Calculated properties

## Al(CH3)3 adsorbed on Mo(321) precovered with 5.4 Al per nm², 1.11 nm² cell
rev-vdW-DF2 results
remark: an adsorbed state may be short-lived; it may split as it lands
net Bader charge on the adsorbate: -0.23 e
work function change on adsorption: -0.20 eV
highest harmonic wavenumber of the adsorbate: 3000 cm-1

## β-ZrF4(100) with one added ZrF4 unit, ligand transfer F* + TiCl4 → Cl* + TiFCl3, which hands Cl to the added Zr atom (originally bonded to 6 F; already with 2 Cl in place of as many F), 1.54 nm² supercell
RPBE//r2SCAN+rVV10 results
remark: not checked against measurements; other bonds change too
reaction energy (from the separated reactants to the separated products): 0.25 eV
desorption energy of the gaseous product: -0.68 eV

## a Ge dangling bond (backed by three Ge) with added F near the interface of GeO2 on Ge(001) (model 2), 0.0 Å into the Ge from interface 2
HISS results
remark: one site in one model; the site was built around H, so may be tight; a lower structure may be missing; not checked against measurements
passivation reaction energy (negative if exothermic) exchanging atoms with F2 molecules (Fermi level at mid-gap of Ge): -3.55 eV
passivation reaction energy (negative if exothermic) from HF, releasing 1/2 H2 (Fermi level at mid-gap of Ge): -0.51 eV

## gaseous InMe2(SH), name: dimethyl(sulfanyl)indium
binary-encounter-Bethe (BEB) theory on Hartree-Fock orbitals with an ωB97M-V threshold results
remark: this method missed its lab check
peak total electron-impact ionization cross section: 14.1 Å²

## polar Pca2₁ phase of HfO2 with 6.25 cat.% La and compensating vacancies on 1.56% of O sites, epitaxially strained to the (111) plane of the polar phase at +2% biaxial strain, in its own lowest-energy orientation, single Hf30La2O63 SQS
r2SCAN+rVV10 results
remark: not checked against measurements
calculated band gap (counting any defect levels): 4.02 eV

## amorphous phase of In-Ga-Zn-O with 1:3:6 cation stoichiometry, O atom (neighbours Ga at 1.77 Å (which has 4 O), Zn at 1.92 Å (4 O), Zn at 2.11 Å (4 O); 2.22 Å from the defect) at an O vacancy holding one H (charge +1; as H on metal; the missing O was bonded to 2 Ga and 2 Zn; nearest metals Zn at 1.8 Å, Ga at 1.9 Å, Ga at 2.4 Å, Zn at 2.4 Å and Ga at 3.5 Å)
r2SCAN ΔSCF results
remark: not checked against measurements; a learned potential made the glass; without the cell's charged background, about 0.2 eV higher per unit of positive charge
core-level O 1s binding-energy shift (relative to its element's mean in the defect-free film): 0.11 eV

## thermal ALD of Al3Ta on Al-terminated Al3Ta(110) using TaCl5, Al(CH3)2Cl and H2 in sequence, doses: 10 Pa for 2 s then 100 Pa for 10 s then 100 Pa for 10 s, with 5 s purges
a mean-field microkinetic model on r2SCAN+rVV10//rev-vdW-DF2 (worse than guessing on published processes) results
remark: this model missed its lab check; saturation is unsure, as dense layers rebuild the surface; no growth of Al3Ta, with solid C favoured; that may be false, as this functional puts deposition too far uphill; the amount may depend on the film's assumed reach; the co-reactant alone keeps depositing its own metal
net Al growth per cycle (300 °C): 0.27 atoms/nm²
net Ta growth per cycle (300 °C): 0.088 atoms/nm²

## germanium–germanium bond cleavage of GeH(GeH3)2–GeH3 by HF with H3O⁺ in water, modelling germanium, 3 additional explicit solvent waters, etchant standard state 1 mol/L, etchant pieces together from the start, dissociative
ωB97M-V/C-PCM//B3LYP-D4 results
remark: this method missed its lab check
Gibbs energy of the first transition state relative to the separated reactants (Ge-Ge breaks and 2 H transfers, 25 °C): 201.5 kJ/mol
Gibbs energy of the intermediate relative to the separated reactants (with the bond broken and nothing in its place, 25 °C): 161.3 kJ/mol
Gibbs energy of the product complex relative to the separated reactants (25 °C): 48.7 kJ/mol